GeSiO4 [I41md], (110) surface, 6.5 Å film by r²SCAN -> EA 5.40 eV
MnGe [P213], (001) surface, 7.1 Å film by LDA -> magnetic moment per atom 1.06 μ_B/atom